Simulation summary

4H-CSi, Pb(Si) center, 4H polytype, hexagonal (h) Si site, neutral, 1e20 defects/cm³, averaged over directions
functional: r²SCAN + T-matrix and Boltzmann transport
remark: this method missed its lab check
lattice thermal conductivity at 300 K (with only the defect's mass change): 134 W/(m K)
lattice thermal conductivity at 300 K (with only the defect's force-constant change): 317 W/(m K)